Relaxed structures from a DFT study of atomic H adsorbed on Al-terminated Al3Ti(110) precovered with 15.0 F per nm²

They can include metastable forms and reference structures, such as a clean host or a free molecule. Learned potentials proposed many of the starting structures, and made any amorphous part.

A slab (Al66F21HTi18), relaxed in rev-vdW-DF2 with the first 48 atoms held:
106
Lattice="10.842 0 0 -2.7105 12.9145 0 0 0 22.5" pbc="T T F"
Al 1.355 2.152 6
Al 4.066 2.152 6
Al 6.776 2.152 6
Al 9.487 2.152 6
Al -1.355 6.457 6
Al 1.355 6.457 6
Al 4.066 6.457 6
Al 6.776 6.457 6
Al -1.355 10.762 6
Al 1.355 10.762 6
Al 4.066 10.762 6
Al 6.776 10.762 6
Al 0 0 7.355
Ti 2.711 0 7.355
Al 5.421 0 7.355
Ti 8.132 0 7.355
Ti 0 4.305 7.355
Al 2.71 4.305 7.355
Ti 5.421 4.305 7.355
Al 8.132 4.305 7.355
Al 0 8.61 7.355
Ti 2.711 8.61 7.355
Al 5.421 8.61 7.355
Ti 8.131 8.61 7.355
Al 1.355 2.152 8.71
Al 4.066 2.152 8.71
Al 6.776 2.152 8.71
Al 9.487 2.152 8.71
Al -1.355 6.457 8.71
Al 1.355 6.457 8.71
Al 4.066 6.457 8.71
Al 6.776 6.457 8.71
Al -1.355 10.762 8.71
Al 1.355 10.762 8.71
Al 4.066 10.762 8.71
Al 6.776 10.762 8.71
Ti 0 0 10.066
Al 2.711 0 10.066
Ti 5.421 0 10.066
Al 8.132 0 10.066
Al 0 4.305 10.066
Ti 2.71 4.305 10.066
Al 5.421 4.305 10.066
Ti 8.132 4.305 10.066
Ti 0 8.61 10.066
Al 2.711 8.61 10.066
Ti 5.421 8.61 10.066
Al 8.131 8.61 10.066
Al 4.074 2.145 11.405
Al 6.801 2.136 11.42
Al 1.4 2.194 11.435
Al 1.343 6.474 11.388
Al 9.455 6.451 11.442
Al 1.343 10.767 11.408
Al 9.504 2.143 11.519
Al 4.048 6.422 11.471
Al -1.362 10.769 11.488
Al 4.053 10.764 11.477
Al 6.763 6.444 11.56
Al 6.768 10.764 11.551
Ti 2.668 0.019 12.737
Al 0.076 0.125 12.697
Ti 5.459 4.216 12.678
Ti 0.002 4.371 12.683
Al 5.315 8.512 12.696
Ti 8.099 8.614 12.688
Ti 5.436 12.91 12.692
Al 5.285 0.026 12.79
Al 8.146 4.219 12.775
Al 2.772 4.391 12.793
Al 0.097 8.586 12.8
Ti 2.709 8.617 12.754
F 6.606 0.105 14.043
H 4.843 5.041 14.148
F -1.231 8.506 14.058
Al 3.928 2.118 14.168
Al 1.406 6.444 14.152
Al 1.318 10.783 14.151
Al 6.751 10.762 14.344
F 0.616 3.177 14.419
F 7.101 8.979 14.517
F 6.361 12.526 14.53
Al 6.475 5.645 14.625
Al 9.59 2.824 14.748
Al -1.145 5.657 14.742
Al 6.438 2.949 14.799
Al 1.387 1.466 14.897
Al 3.823 7.285 14.859
Al 3.704 9.901 14.881
Al -1.047 11.712 14.877
F 8.092 6.35 15.226
F 7.983 2.208 15.383
F 5.301 10.526 15.427
F 8.215 11.006 15.398
F 5.227 1.918 15.601
F 2.707 2.457 15.619
F 2.698 6.111 15.597
F 0.08 6.646 15.589
F 5.452 6.811 15.551
F 0.055 10.494 15.583
F 2.592 11.101 15.585
F 10.495 1.566 15.678
F 9.618 4.232 15.942
F 6.548 4.361 15.98
F 1.607 0.085 16.152
F 3.746 8.6 16.167

A slab (Al66F21HTi18), relaxed in rev-vdW-DF2 with the first 48 atoms held:
106
Lattice="10.842 0 0 -2.7105 12.9145 0 0 0 22.5" pbc="T T F"
Al 1.355 2.152 6
Al 4.066 2.152 6
Al 6.776 2.152 6
Al 9.487 2.152 6
Al -1.355 6.457 6
Al 1.355 6.457 6
Al 4.066 6.457 6
Al 6.776 6.457 6
Al -1.355 10.762 6
Al 1.355 10.762 6
Al 4.066 10.762 6
Al 6.776 10.762 6
Al 0 0 7.355
Ti 2.711 0 7.355
Al 5.421 0 7.355
Ti 8.132 0 7.355
Ti 0 4.305 7.355
Al 2.71 4.305 7.355
Ti 5.421 4.305 7.355
Al 8.132 4.305 7.355
Al 0 8.61 7.355
Ti 2.711 8.61 7.355
Al 5.421 8.61 7.355
Ti 8.131 8.61 7.355
Al 1.355 2.152 8.71
Al 4.066 2.152 8.71
Al 6.776 2.152 8.71
Al 9.487 2.152 8.71
Al -1.355 6.457 8.71
Al 1.355 6.457 8.71
Al 4.066 6.457 8.71
Al 6.776 6.457 8.71
Al -1.355 10.762 8.71
Al 1.355 10.762 8.71
Al 4.066 10.762 8.71
Al 6.776 10.762 8.71
Ti 0 0 10.066
Al 2.711 0 10.066
Ti 5.421 0 10.066
Al 8.132 0 10.066
Al 0 4.305 10.066
Ti 2.71 4.305 10.066
Al 5.421 4.305 10.066
Ti 8.132 4.305 10.066
Ti 0 8.61 10.066
Al 2.711 8.61 10.066
Ti 5.421 8.61 10.066
Al 8.131 8.61 10.066
Al 1.386 2.183 11.422
Al 4.07 2.171 11.412
Al 6.8 2.177 11.445
Al 4.057 6.434 11.412
Al 9.462 6.447 11.428
Al 1.361 6.45 11.399
Al 1.358 10.758 11.44
Al 6.761 6.482 11.531
Al -1.357 10.775 11.491
Al 4.043 10.769 11.474
Al 9.492 2.147 11.554
Al 6.772 10.745 11.553
Ti 2.693 0.036 12.726
Al 0.086 0.118 12.704
Ti 5.451 4.299 12.721
Ti -0.005 4.368 12.679
Al 0.09 8.574 12.723
Al 5.292 8.644 12.71
Ti 8.096 8.607 12.715
Ti 5.453 12.885 12.71
Al 5.306 0.116 12.776
Al 8.153 4.285 12.78
Al 2.771 4.356 12.751
Ti 2.686 8.592 12.756
F 6.617 0.182 14.025
F -1.146 8.521 14.032
Al 1.47 10.857 14.131
Al 3.935 2.19 14.198
Al 4.13 6.442 14.172
Al 1.395 6.472 14.164
F 0.648 3.147 14.401
H 2.093 8.941 14.425
Al 6.769 10.57 14.43
F 6.282 12.3 14.537
F 7.283 8.829 14.614
Al 9.614 2.767 14.69
Al 6.446 2.956 14.805
Al -1.082 5.597 14.795
Al 6.58 5.591 14.788
Al -0.994 11.673 14.837
Al 1.413 1.427 14.889
Al 3.768 9.464 15.137
F 8.002 2.168 15.31
F 8.182 6.307 15.338
F 2.755 6.068 15.359
F 2.809 11.003 15.388
F 8.286 10.951 15.379
F 5.384 10.218 15.525
F 0.2 10.5 15.505
F 10.506 1.495 15.622
F 5.239 1.912 15.599
F 2.707 2.433 15.644
F 0.134 6.639 15.612
F 5.423 6.718 15.556
F 9.674 4.147 15.938
F 1.646 0.035 16.127
F 6.655 4.282 16.09
F 3.552 8.588 16.542

A slab (Al66F21HTi18), relaxed in rev-vdW-DF2 with the first 48 atoms held:
106
Lattice="10.842 0 0 -2.7105 12.9145 0 0 0 22.5" pbc="T T F"
Al 1.355 2.152 6
Al 4.066 2.152 6
Al 6.776 2.152 6
Al 9.487 2.152 6
Al -1.355 6.457 6
Al 1.355 6.457 6
Al 4.066 6.457 6
Al 6.776 6.457 6
Al -1.355 10.762 6
Al 1.355 10.762 6
Al 4.066 10.762 6
Al 6.776 10.762 6
Al 0 0 7.355
Ti 2.711 0 7.355
Al 5.421 0 7.355
Ti 8.132 0 7.355
Ti 0 4.305 7.355
Al 2.71 4.305 7.355
Ti 5.421 4.305 7.355
Al 8.132 4.305 7.355
Al 0 8.61 7.355
Ti 2.711 8.61 7.355
Al 5.421 8.61 7.355
Ti 8.131 8.61 7.355
Al 1.355 2.152 8.71
Al 4.066 2.152 8.71
Al 6.776 2.152 8.71
Al 9.487 2.152 8.71
Al -1.355 6.457 8.71
Al 1.355 6.457 8.71
Al 4.066 6.457 8.71
Al 6.776 6.457 8.71
Al -1.355 10.762 8.71
Al 1.355 10.762 8.71
Al 4.066 10.762 8.71
Al 6.776 10.762 8.71
Ti 0 0 10.066
Al 2.711 0 10.066
Ti 5.421 0 10.066
Al 8.132 0 10.066
Al 0 4.305 10.066
Ti 2.71 4.305 10.066
Al 5.421 4.305 10.066
Ti 8.132 4.305 10.066
Ti 0 8.61 10.066
Al 2.711 8.61 10.066
Ti 5.421 8.61 10.066
Al 8.131 8.61 10.066
Al 4.063 2.143 11.423
Al 6.78 2.134 11.408
Al 1.395 2.199 11.445
Al 1.336 6.47 11.383
Al 1.334 10.758 11.399
Al 9.498 2.139 11.508
Al 4.046 6.413 11.463
Al 6.754 6.443 11.536
Al 9.449 6.453 11.451
Al -1.373 10.774 11.474
Al 4.052 10.754 11.501
Al 6.77 10.787 11.532
Ti 5.44 4.216 12.643
Ti 8.101 8.613 12.629
Ti 8.152 0.012 12.735
Al 0.059 0.124 12.696
Ti -0.024 4.38 12.677
Al 5.299 8.484 12.729
Al 2.584 12.91 12.727
Ti 2.679 0.036 12.777
Al 8.124 4.166 12.765
Al 2.744 4.461 12.804
Al 0.055 8.567 12.806
Ti 2.681 8.598 12.764
F 6.528 0.167 14.025
F -1.312 8.578 14.066
Al 1.292 10.746 14.12
Al 3.857 2.287 14.168
Al 1.305 6.431 14.167
F 6.816 8.952 14.309
Al 6.604 10.835 14.304
H 3.297 0.492 14.401
F 0.509 3.145 14.383
Al 6.405 5.619 14.657
Al 9.623 5.645 14.727
F 6.212 12.557 14.651
Al 9.494 2.798 14.751
Al 6.385 2.982 14.792
Al -1.149 11.624 14.8
Al 1.259 1.433 14.894
Al 3.719 7.235 14.871
Al 3.642 9.853 14.906
F 8.018 6.366 15.198
F 8.116 10.885 15.312
F 7.899 2.194 15.411
F 5.228 10.49 15.46
F 5.13 1.96 15.565
F 2.571 2.445 15.584
F 2.546 6.115 15.633
F -0.042 6.676 15.586
F 5.289 6.671 15.612
F 0.008 10.496 15.551
F 2.538 11.097 15.56
F 10.42 1.582 15.728
F 9.542 4.226 15.924
F 6.533 4.349 16.029
F 1.477 0.008 16.075
F 3.667 8.56 16.192

A slab (Al66F21HTi18), relaxed in rev-vdW-DF2 with the first 48 atoms held:
106
Lattice="10.842 0 0 -2.7105 12.9145 0 0 0 22.5" pbc="T T F"
Al 1.355 2.152 6
Al 4.066 2.152 6
Al 6.776 2.152 6
Al 9.487 2.152 6
Al -1.355 6.457 6
Al 1.355 6.457 6
Al 4.066 6.457 6
Al 6.776 6.457 6
Al -1.355 10.762 6
Al 1.355 10.762 6
Al 4.066 10.762 6
Al 6.776 10.762 6
Al 0 0 7.355
Ti 2.711 0 7.355
Al 5.421 0 7.355
Ti 8.132 0 7.355
Ti 0 4.305 7.355
Al 2.71 4.305 7.355
Ti 5.421 4.305 7.355
Al 8.132 4.305 7.355
Al 0 8.61 7.355
Ti 2.711 8.61 7.355
Al 5.421 8.61 7.355
Ti 8.131 8.61 7.355
Al 1.355 2.152 8.71
Al 4.066 2.152 8.71
Al 6.776 2.152 8.71
Al 9.487 2.152 8.71
Al -1.355 6.457 8.71
Al 1.355 6.457 8.71
Al 4.066 6.457 8.71
Al 6.776 6.457 8.71
Al -1.355 10.762 8.71
Al 1.355 10.762 8.71
Al 4.066 10.762 8.71
Al 6.776 10.762 8.71
Ti 0 0 10.066
Al 2.711 0 10.066
Ti 5.421 0 10.066
Al 8.132 0 10.066
Al 0 4.305 10.066
Ti 2.71 4.305 10.066
Al 5.421 4.305 10.066
Ti 8.132 4.305 10.066
Ti 0 8.61 10.066
Al 2.711 8.61 10.066
Ti 5.421 8.61 10.066
Al 8.131 8.61 10.066
Al 6.81 2.184 11.42
Al 9.498 2.165 11.412
Al 4.045 6.449 11.426
Al 9.471 6.432 11.406
Al 6.777 6.464 11.427
Al 6.782 10.773 11.42
Al 1.384 2.172 11.452
Al 1.343 6.479 11.528
Al -1.371 10.766 11.47
Al 4.061 10.779 11.494
Al 4.075 2.149 11.551
Al 1.348 10.746 11.56
Ti 8.11 0.043 12.728
Al 5.504 0.133 12.706
Ti 0.049 4.29 12.72
Al 8.21 4.343 12.741
Ti 5.43 4.37 12.678
Al -0.135 8.606 12.709
Ti 2.672 8.608 12.713
Al 5.501 8.651 12.723
Ti 0.026 12.888 12.707
Al 10.722 0.089 12.787
Al 2.752 4.29 12.778
Ti 8.101 8.574 12.768
F 1.192 0.127 14.036
F 4.266 8.451 14.027
Al 6.857 10.832 14.125
Al 9.377 2.182 14.197
Al -1.23 6.388 14.15
Al 6.864 6.518 14.181
F 6.097 3.178 14.41
Al 1.337 10.6 14.414
H 7.574 8.348 14.482
F 0.884 12.343 14.529
F 1.842 8.856 14.603
Al 4.215 2.795 14.694
Al 1.044 2.951 14.803
Al 1.2 5.582 14.788
Al 4.368 5.624 14.782
Al 4.409 11.683 14.839
Al 6.853 1.444 14.89
Al -1.692 9.456 15.129
F 2.606 2.168 15.297
F 8.23 6.026 15.328
F 2.788 6.322 15.339
F 2.844 10.969 15.379
F 0.035 6.705 15.548
F -0.081 10.266 15.464
F 5.557 10.473 15.495
F 8.125 10.931 15.46
F 5.106 1.522 15.622
F -0.158 1.903 15.598
F 8.154 2.438 15.646
F 5.602 6.65 15.609
F 4.271 4.175 15.936
F 7.07 0.047 16.127
F 1.269 4.275 16.089
F 9.043 8.564 16.538
